{"compound": "Rb2SiSb2", "space_group": "Ibam", "system": "+1% biaxial strain in the (010) plane, other dimensions held", "method": "SOGGA", "energy relative to the unstrained cell [meV/atom]": 1.048, "mean in-plane stress, positive in tension [GPa]": 0.457}
{"compound": "Sn5S2SeTe2", "space_group": "R-3m", "system": "-0.8% biaxial strain in the (0001) plane", "method": "optPBE-vdW", "energy relative to the unstrained cell [meV/atom]": 0.865, "mean in-plane stress, positive in tension [GPa]": -0.579}
{"compound": "CrRhPd6", "space_group": "P4/mmm", "system": "-2% biaxial strain in the (110) plane", "method": "MACE-MPA-0 (machine-learned potential)", "energy relative to the unstrained cell [meV/atom]": 7.055, "mean in-plane stress, positive in tension [GPa]": -3.950}
{"compound": "Ti4Co2AgIn4", "space_group": "P2/m", "system": "-1.2% biaxial strain in the (001) plane", "method": "DFT (r2SCAN)", "energy relative to the unstrained cell [meV/atom]": 3.176, "mean in-plane stress, positive in tension [GPa]": -2.340}
{"compound": "Pd5AuAgIn5", "space_group": "Cm", "system": "+1% biaxial strain in the (100) plane", "method": "PET-OMAD-S (machine-learned potential)", "energy relative to the unstrained cell [meV/atom]": 2.090, "mean in-plane stress, positive in tension [GPa]": 1.659}
{"compound": "Ta2MoOs", "space_group": "Fm-3m", "system": "+4.5% biaxial strain in the (111) plane, other dimensions held", "method": "PET-OMat-S (machine-learned potential)", "energy relative to the unstrained cell [meV/atom]": 108.1, "mean in-plane stress, positive in tension [GPa]": 21.36}
{"compound": "Cr5Ir", "space_group": "P4/mmm", "system": "-3% biaxial strain in the (100) plane, other dimensions held", "method": "PET-OMat-S (machine-learned potential)", "energy relative to the unstrained cell [meV/atom]": 39.16, "mean in-plane stress, positive in tension [GPa]": -18.93}
{"compound": "Ag2VPO6", "space_group": "C2/m", "system": "-1% biaxial strain in the (100) plane", "method": "DFT-PBEsol", "energy relative to the unstrained cell [meV/atom]": 1.647, "mean in-plane stress, positive in tension [GPa]": -1.933}
{"compound": "Ti2Cu3", "space_group": "I4/mmm", "system": "+2.25% shear strain between [001] and [100]", "method": "DFT (r2SCAN)", "remark": "doubtful", "energy relative to the unstrained cell [meV/atom]": 1.661, "shear stress [GPa]": 1.734}
{"compound": "La3AsS3", "space_group": "P21/m", "system": "+1.6% uniaxial strain along [001], other dimensions held", "method": "MACE-MPA-0+D3(BJ) (machine-learned potential)", "energy relative to the unstrained cell [meV/atom]": 2.165, "uniaxial stress, positive in tension [GPa]": 1.524}
{"compound": "In3AlP2Sb2", "space_group": "P3m1", "system": "+1% biaxial strain in the (10-10) plane", "method": "DFT (r2SCAN)", "energy relative to the unstrained cell [meV/atom]": 1.773, "mean in-plane stress, positive in tension [GPa]": 1.034}
{"compound": "InGa3N3Sb", "space_group": "Cm", "system": "-2.4% biaxial strain in the (001) plane", "method": "DFT (r2SCAN)", "remark": "doubtful", "energy relative to the unstrained cell [meV/atom]": 6.079}